compound; system; theory; remark; Bader charge of the reacting H atom at the transition state [e]; Bader charge of the reacting Hf atom at the transition state [e]
amorphous HfO2 with 6.7 OH per nm²; "reaction O-H* + Hf(OtBu)4 → O-Hf(OtBu)3* + tBuOH (Hf(OtBu)4 = tetrakis(tert-butoxo)hafnium) at a full inhibitor layer of (dimethylamino)trimethylsilane (bound by SiMe3(NMe2) + H* → SiC3H9* + C2H7N; 2.5 per nm²), less one molecule per cell,, 1.19 nm² cell"; r2SCAN+rVV10; one patch of a glass that a learned potential made; 0.61; 2.68